Sn2Cu5S7 [C2], (100) biaxial strain, ε = +2.4% | DFT-LDA | D(E) averaged from about 0.4 eV below to about 0.4 eV above E_F: 0.388 states/eV per atom
Ti8N [P42/mnm] | GGA-PBEsol | D(E) averaged from about 0.4 eV below to about 0.4 eV above E_F: 1.498 states/eV per atom
Ti2Cr2CN3 [Cmm2] | r²SCAN | D(E) averaged from about 0.4 eV below to about 0.4 eV above E_F: 0.299 states/eV per atom | largest atomic spin magnetic moment: 2.577 μ_B
Hf6PtSn [R-3] | GGA-PBEsol | D(E) averaged from about 0.4 eV below to about 0.4 eV above E_F: 0.939 states/eV per atom | total-energy difference E − E(ordered P-3): 31.07 meV/atom
MnBBiO [Pmc21] | TM | D(E) averaged from about 0.4 eV below to about 0.4 eV above E_F: 0.376 states/eV per atom | largest atomic spin magnetic moment: 3.557 μ_B
Ba2Mg4PdPt [Pm] | HSE | D(E) averaged from about 0.4 eV below to about 0.4 eV above E_F: 0.462 states/eV per atom
MgTi2O4 [Cmcm] | revTPSS | D(E) averaged from about 0.4 eV below to about 0.4 eV above E_F: 0.420 states/eV per atom
ZrNb2Si2C5 [P3m1], P3m1-ordered, unlike-pair fraction 30% | r²SCAN | D(E) averaged from about 0.4 eV below to about 0.4 eV above E_F: 0.275 states/eV per atom | total energy with respect to the P3m1 configuration with 20% unlike-atom pairs: 19.80 meV/atom
Fe2Co3Ga [P-3m1], (0001) biaxial strain, ε = +1% | r²SCAN | D(E) averaged from about 0.4 eV below to about 0.4 eV above E_F: 0.288 states/eV per atom | spin polarization around the Fermi energy: 10.16 % | largest atomic spin magnetic moment: 2.986 μ_B
Ba2SrAg3In9 [Fmm2] | rev-vdW-DF2 | D(E) averaged from about 0.4 eV below to about 0.4 eV above E_F: 0.435 states/eV per atom
B3Al5As3Bi5 [R3m] | r²SCAN | D(E) averaged from about 0.4 eV below to about 0.4 eV above E_F: 0.088 states/eV per atom
TaNbCo [P4/nbm] | optPBE-vdW | D(E) averaged from about 0.4 eV below to about 0.4 eV above E_F: 0.971 states/eV per atom
In4SeS [R-3m], 1 GPa | r²SCAN+SOC | D(E) averaged from about 0.4 eV below to about 0.4 eV above E_F: 0.318 states/eV per atom
TiNb2MoS8 [Imm2], 1 GPa | DFT-LDA | D(E) averaged from about 0.4 eV below to about 0.4 eV above E_F: 0.656 states/eV per atom
C6I2N4Se2 [P21/c], 6 GPa | rVV10 | D(E) averaged from about 0.4 eV below to about 0.4 eV above E_F: 0.177 states/eV per atom
MnWB [P4/mbm], in the MoWB lattice | HSE | D(E) averaged from about 0.4 eV below to about 0.4 eV above E_F: 0.266 states/eV per atom | spin polarization around the Fermi energy: -9.34 % | largest atomic spin magnetic moment: 3.990 μ_B